DFT results

TaW2 (#69), (0 0 1) facet, 6.7 Å film; PBE; work function 5.0 eV
Bi2Sb2S3TeSe2 (#8); PET-OMAD-S+D3(BJ) (machine-learned potential); bulk elastic modulus 42 GPa
wurtzite AlN (P63mc), (10-10) surface, 10.8 Å film; LDA (remark: doubtful: it includes the strain energy of another functional's geometry); surface energy 2.4 J m-2
tellurium trioxide (#62), (1 0 0) facet, 5.3 Å film; PBE; surface energy 1.1 J m-2